Computed values

GFN1-xTB (tight binding) predicts that ordered Ga0.5Al0.5P (space group P3m1) (-1.6% strain applied along the [0001] axis) has a lowest optical phonon at the zone centre (negative if imaginary) of 80.46 cm⁻¹.
PBEsol predicts that a sheet of ZrTe2I2 has a lowest optical phonon at the zone centre (negative if imaginary) of 43.67 cm⁻¹.
PBE predicts that rock-salt ScN (space group Fm-3m) (-1.5% biaxial strain in the (001) plane) has a lowest optical phonon at the zone centre (negative if imaginary) of 243.4 cm⁻¹.
PW91 gives a two-dimensional structure of germanium selenide a lowest optical phonon at the zone centre (negative if imaginary) of 70.83 cm⁻¹.
PET-OMat-S+D3(BJ) (machine-learned potential) gives a two-dimensional structure of Hf2S3Se3Ti (in-plane εxx = εyy = +1%) a lowest optical phonon at the zone centre (negative if imaginary) of 52.86 cm⁻¹.
PET-OMAD-S (machine-learned potential) predicts that Al2NP (space group P-4m2) has a lowest optical phonon at the zone centre (negative if imaginary) of 212.1 cm⁻¹.
PET-OMAD-S (machine-learned potential) predicts that WMoO6 (space group P4mm) has a lowest optical phonon at the zone centre (negative if imaginary) of -161.9 cm⁻¹.
LDA predicts that chalcopyrite AgInSe2 (space group I-42d) (-1% biaxial strain in the (001) plane) has a lowest optical phonon at the zone centre (negative if imaginary) of 27.25 cm⁻¹.
LDA gives O6Pb2SnZr (space group I4mm) a lowest optical phonon at the zone centre (negative if imaginary) of -90.46 cm⁻¹.
GFN1-xTB (tight binding) predicts that rock-salt vanadium carbide (space group Fm-3m) (under biaxial strain of -1.6% in the (001) plane) has a lowest optical phonon at the zone centre (negative if imaginary) of 399.5 cm⁻¹.
MACE-MPA-0 (machine-learned potential) predicts that ordered Hf0.5Zr0.5TaO4 (space group P-4m2) has a lowest optical phonon at the zone centre (negative if imaginary) of -96.42 cm⁻¹.
vdW-DF-cx predicts that ordered W0.5Mo0.5 (space group Cmme) has a lowest optical phonon at the zone centre (negative if imaginary) of 106.4 cm⁻¹.
PBEsol gives HfTi3O8 (space group C222) a lowest optical phonon at the zone centre (negative if imaginary) of 76.58 cm⁻¹, a mean electronic relative permittivity of 5.977 and a long-wavelength refractive index (mean over directions) of 2.445.
GFN1-xTB (tight binding) predicts that In3GaN3As (space group P3m1) (+2% biaxial strain in the (11-20) plane, other dimensions held) has a lowest optical phonon at the zone centre (negative if imaginary) of 28.45 cm⁻¹.
PBE gives ordered Ga0.5Al0.5P0.75As0.25 (space group Amm2) a lowest optical phonon at the zone centre (negative if imaginary) of 78.54 cm⁻¹, a mean electronic relative permittivity of 9.870 and a long-wavelength refractive index (mean over directions) of 3.142.
r2SCAN predicts that actinium iodide (space group P63/m) has a lowest optical phonon at the zone centre (negative if imaginary) of 49.60 cm⁻¹, a mean electronic relative permittivity of 4.455, a long-wavelength refractive index (mean over directions) of 2.111 and a birefringence (extraordinary less ordinary index) of 0.084.